Computed values

- aqueous cleavage of the Si-H bond of Si(OH)-H on an edge of a ten-atom cage cut from silicon and capped with H, as on a (100) face (a cluster model of silicon) by OH⁻ with N(CH3)4⁺, 3 extra explicit H2O, [preassociated etchant] = 1 M, associative mechanism: PBE0-D3(BJ)/SMD//B3LYP-D4 (remark: this method missed its lab check) Gibbs energy of the reactant complex relative to the separated reactants (25 °C) -24.6 kJ/mol, Gibbs energy of the first transition state relative to the separated reactants (Si-O forms, 25 °C) 30.6 kJ/mol, Gibbs energy of the intermediate relative to the separated reactants (adduct, 25 °C) 1.5 kJ/mol, Gibbs energy of the second transition state relative to the separated reactants (Si-H breaks and H transfer, 25 °C) 32.0 kJ/mol, Gibbs energy of the product complex relative to the separated reactants (25 °C) -89.2 kJ/mol
- neutral Si–Ge bond hydrolysis in Si(OH)3–Ge(SiH3)3 (SiGe cluster model) in water, in neat water with 3 additional explicit waters, associative route: ωB97M-V/SMD//B3LYP-D4 (remark: this method missed its lab check) Gibbs energy of the reactant complex relative to the separated reactants (25 °C) 4.5 kJ/mol, Gibbs energy of the first intermediate relative to the separated reactants (adduct, 25 °C) 56.5 kJ/mol, Gibbs energy of the second transition state relative to the separated reactants (Si-Ge breaks and H transfer, 25 °C) 64.6 kJ/mol, Gibbs energy of the second intermediate relative to the separated reactants (with the bond broken and a new group on the center, 25 °C) 31.1 kJ/mol, Gibbs energy of the product complex relative to the separated reactants (25 °C) -70.3 kJ/mol
- the aqueous cleavage of the Si-C bond of SiF3-C2H5 (a cluster model of a low-k film, as made or after a plasma) by acid hydrolysis with H3O⁺, 3 further explicit waters, etchant at 1 mol/L, associative path: r2SCAN-D4/SMD//B3LYP-D4 (remark: this method missed its lab check; probably too high, as the hydronium must stay beside the bond) Gibbs energy of the reactant complex relative to the separated reactants (25 °C) 34.2 kJ/mol, Gibbs energy of the intermediate relative to the separated reactants (adduct, 25 °C) 66.3 kJ/mol, Gibbs energy of the second transition state relative to the separated reactants (Si-O forms, Si-C breaks and 3 H transfers, 25 °C) 161.4 kJ/mol, Gibbs energy of the product complex relative to the separated reactants (25 °C) -40.1 kJ/mol
- HF2⁻ attack on a Si(OH)2F-OSi(OH)3 cluster representing SiO2 with Si–O bond rupture in aqueous medium, no added explicit waters, c(etchant) = 1 mol dm⁻³, via an associative pathway: ωB97M-V/SMD//B3LYP-D4 (remark: this method missed its lab check; with so few waters the separated reactants lie too high, so the etchant seems too reactive) Gibbs energy of the reactant complex relative to the separated reactants (25 °C) -16.2 kJ/mol, Gibbs energy of the first transition state relative to the separated reactants (Si-F forms, 25 °C) 1.9 kJ/mol, Gibbs energy of the intermediate relative to the separated reactants (adduct, 25 °C) -16.8 kJ/mol, Gibbs energy of the second transition state relative to the separated reactants (Si-O breaks and H transfer, 25 °C) 20.9 kJ/mol, Gibbs energy of the product complex relative to the separated reactants (25 °C) -37.6 kJ/mol
- neutral Ti–O bond hydrolysis in Ti(OH)3–OTi(OH)3 (TiO2 cluster model) in water, pure-water hydrolysis, 2 explicit water molecules added: ωB97M-V/C-PCM//B3LYP-D4 (remark: this method missed its lab check; includes the metal's uptake of water; the metal may hold too few waters; forms with a further bridge, which can be much lower, were left out) Gibbs energy of the reactant complex relative to the separated reactants (25 °C) -6.8 kJ/mol, Gibbs energy of the transition state relative to the separated reactants (Ti-O breaks, 25 °C) 32.2 kJ/mol, Gibbs energy of the product complex relative to the separated reactants (25 °C) 26.5 kJ/mol
- the aqueous oxidation of the Si-H bond of Si(CH3)3-H (a cluster model of hydrogen-rich SiC or SiCO) by H2O2, 3 further explicit waters, etchant at 1 mol/L, one-step oxidation: DLPNO-CCSD(T)/CBS//B3LYP-D4 plus ωB97M-V/SMD solvation (remark: this method missed its lab check) Gibbs energy of the reactant complex relative to the separated reactants (25 °C) 29.7 kJ/mol, Gibbs energy of the transition state relative to the separated reactants (Si-O forms, H-O forms, Si-H breaks, O-O breaks and 4 H transfers, 25 °C) 140.9 kJ/mol, Gibbs energy of the product complex relative to the separated reactants (25 °C) -426.0 kJ/mol
- OH⁻ attack on a Cd(OH)(H2O)2-SeH cluster representing CdSe with Cd–Se bond rupture in aqueous medium, reactants plus 3 explicit H2O, etchant conc. 1 M, hydrolysis route: PBE0-D3(BJ)/SMD//B3LYP-D4 (remark: this method missed its lab check; includes the metal's uptake of water; the metal may hold too few waters) Gibbs energy of the reactant complex relative to the separated reactants (25 °C) -23.7 kJ/mol, Gibbs energy of the transition state relative to the separated reactants (Cd-Se breaks, 25 °C) 38.4 kJ/mol, Gibbs energy of the product complex relative to the separated reactants (25 °C) 24.4 kJ/mol
- aqueous reaction in which the ClO⁻ anion oxidizes the germanium–silicon bond of the SiGe model cluster Ge(SiH3)2(OH)-SiH3, explicit solvation by 3 extra waters, 1 molar etchant, oxidation in more than one elementary step: ωB97M-V/C-PCM//B3LYP-D4 (remark: this method missed its lab check) Gibbs energy of the reactant complex relative to the separated reactants (25 °C) 20.9 kJ/mol, Gibbs energy of the first transition state relative to the separated reactants (Si-O forms, 25 °C) 33.0 kJ/mol, Gibbs energy of the intermediate relative to the separated reactants (with the bond whole, 25 °C) 22.9 kJ/mol, Gibbs energy of the second transition state relative to the separated reactants (Ge-O forms, Ge-Si breaks and O-Cl breaks, 25 °C) 31.9 kJ/mol, Gibbs energy of the product complex relative to the separated reactants (25 °C) -409.6 kJ/mol
- OH⁻/N(CH3)4⁺ etching of the Si-H bond of the SiH2(GeH3)-H cluster (model for SiGe) in water, 3 extra explicit H2O, [preassociated etchant] = 1 M, associative mechanism: ωB97M-V/SMD//B3LYP-D4 (remark: this method missed its lab check) Gibbs energy of the reactant complex relative to the separated reactants (25 °C) 24.8 kJ/mol, Gibbs energy of the first transition state relative to the separated reactants (Si-O forms, 25 °C) 44.0 kJ/mol, Gibbs energy of the first intermediate relative to the separated reactants (adduct, 25 °C) 15.4 kJ/mol, Gibbs energy of the second transition state relative to the separated reactants (Si-H breaks, 25 °C) 68.4 kJ/mol, Gibbs energy of the second intermediate relative to the separated reactants (with the bond broken and a new group on the center, 25 °C) 47.6 kJ/mol, Gibbs energy of the product complex relative to the separated reactants (25 °C) -60.0 kJ/mol
- the aqueous cleavage of the Si-N bond of Si(OH)3-NHSiH3 (a cluster model of silicon nitride) by water, 6 further explicit waters, in pure water, associative path: ωB97M-V/C-PCM//B3LYP-D4 (remark: this method missed its lab check) Gibbs energy of the reactant complex relative to the separated reactants (25 °C) 7.8 kJ/mol, Gibbs energy of the first transition state relative to the separated reactants (Si-O forms, 25 °C) 73.8 kJ/mol, Gibbs energy of the intermediate relative to the separated reactants (adduct, 25 °C) 73.8 kJ/mol, Gibbs energy of the second transition state relative to the separated reactants (Si-N breaks, 25 °C) 78.4 kJ/mol, Gibbs energy of the product complex relative to the separated reactants (25 °C) -18.2 kJ/mol
- rupture of the silicon–oxygen bond of the low-k organosilicate model compound Si(OSiH3)(CH3)2-OSiH3 by the H2PO4⁻ anion in an aqueous medium, 1 M etchant, 3 more waters treated explicitly, associative channel: ωB97M-V/SMD//B3LYP-D4 (remark: this method missed its lab check) Gibbs energy of the reactant complex relative to the separated reactants (25 °C) 25.9 kJ/mol, Gibbs energy of the intermediate relative to the separated reactants (adduct, 25 °C) 76.8 kJ/mol, Gibbs energy of the second transition state relative to the separated reactants (Si-O breaks and H transfer, 25 °C) 86.7 kJ/mol, Gibbs energy of the product complex relative to the separated reactants (25 °C) 18.4 kJ/mol
- acid hydrolysis of the Ge-H bond of GeH2(SiH3)-H (a cluster model of SiGe) with H3O⁺ in aqueous solution, adduct-free direct pathway, 1 M etchant, 3 added explicit waters: LC-ωPBE-D3(BJ)/SMD//B3LYP-D4 (remark: this method missed its lab check) Gibbs energy of the reactant complex relative to the separated reactants (25 °C) 32.3 kJ/mol, Gibbs energy of the transition state relative to the separated reactants (Ge-O forms, Ge-H breaks and 2 H transfers, 25 °C) 154.2 kJ/mol, Gibbs energy of the product complex relative to the separated reactants (25 °C) 34.8 kJ/mol
- aqueous cleavage of the Si-O bond of Si(OH)3-OAs(OH)2 (a cluster model of arsenic-doped oxide) by HF2⁻ with NH4⁺, 3 extra explicit H2O, [preassociated etchant] = 1 M, associative mechanism: r2SCAN-D4/SMD//B3LYP-D4 (remark: this method missed its lab check) Gibbs energy of the reactant complex relative to the separated reactants (25 °C) 2.8 kJ/mol, Gibbs energy of the first transition state relative to the separated reactants (Si-F forms, 25 °C) 30.8 kJ/mol, Gibbs energy of the first intermediate relative to the separated reactants (adduct, 25 °C) 15.7 kJ/mol, Gibbs energy of the second transition state relative to the separated reactants (H transfer, 25 °C) 24.7 kJ/mol, Gibbs energy of the second intermediate relative to the separated reactants (adduct, 25 °C) 28.4 kJ/mol, Gibbs energy of the product complex relative to the separated reactants (25 °C) -12.1 kJ/mol
- aqueous OH⁻ etching of the Si-O bond of Si(OH)3-OH, no added explicit waters, c(etchant) = 1 mol dm⁻³, via an associative pathway: ωB97M-V/SMD//B3LYP-D4 (remark: this method missed its lab check; with so few waters the separated reactants lie too high, so the etchant seems too reactive) Gibbs energy of the reactant complex relative to the separated reactants (25 °C) -52.1 kJ/mol, Gibbs energy of the first transition state relative to the separated reactants (Si-O forms, 25 °C) 2.8 kJ/mol, Gibbs energy of the intermediate relative to the separated reactants (adduct, 25 °C) -36.2 kJ/mol, Gibbs energy of the second transition state relative to the separated reactants (Si-O breaks, 25 °C) 1.9 kJ/mol, Gibbs energy of the product complex relative to the separated reactants (25 °C) -52.9 kJ/mol
- Si-C bond-breaking step in wet etching of low-k OSG (modeled by the Si(OH)3-CH3 cluster) by aqueous F⁻, 1 M etchant, 4 more waters treated explicitly, associative channel: r2SCAN-D4/SMD//B3LYP-D4 (remark: this method missed its lab check) Gibbs energy of the reactant complex relative to the separated reactants (25 °C) 3.1 kJ/mol, Gibbs energy of the first transition state relative to the separated reactants (Si-F forms, 25 °C) 51.3 kJ/mol, Gibbs energy of the intermediate relative to the separated reactants (adduct, 25 °C) 37.7 kJ/mol, Gibbs energy of the second transition state relative to the separated reactants (Si-C breaks and H transfer, 25 °C) 144.1 kJ/mol, Gibbs energy of the product complex relative to the separated reactants (25 °C) -80.0 kJ/mol
- H3O⁺-assisted cleavage of the Si–N bond of Si(NH2)2(OH)-N(SiH3)2 (a Si3N4 model cluster) by H3PO4 in water, 3 extra explicit H2O, [preassociated etchant] = 1 M, associative mechanism: ωB97M-V/SMD//B3LYP-D4 (remark: this method missed its lab check) Gibbs energy of the reactant complex relative to the separated reactants (25 °C) -10.9 kJ/mol, Gibbs energy of the first intermediate relative to the separated reactants (adduct, 25 °C) -30.1 kJ/mol, Gibbs energy of the second transition state relative to the separated reactants (H transfer, 25 °C) -25.7 kJ/mol, Gibbs energy of the second intermediate relative to the separated reactants (adduct, 25 °C) -68.8 kJ/mol, Gibbs energy of the third transition state relative to the separated reactants (Si-O forms and H transfer, 25 °C) -39.5 kJ/mol, Gibbs energy of the third intermediate relative to the separated reactants (adduct, 25 °C) -58.5 kJ/mol